formula	case	method	Zr–O(ligand) WBI	Zr–OH Wiberg bond index (min)	highest Wiberg bond index (WBI) between Zr and a hydroxide ligand	lowest Zr–H2O bond order (Wiberg)	WBI_max(Zr–OH₂)
water-solvated [Zr(H3SiO4)(OH)3(H2O)2] complex	distorted octahedral, singlet, ligand bound by 1 O, protonated at O ×3; ligand, in any protonation state: silicate	ωB97M-V/SMD//B3LYP-D4 with no outer waters	0.65	0.74	0.86	0.26	0.28